## TlInCl4Br2 [P1]
B1WC results
remark: doubtful: it includes the strain energy of another functional's geometry
excess enthalpy over a mechanical mixture of Cm TlCl2Br and Cm InCl2Br: -0.141 meV/atom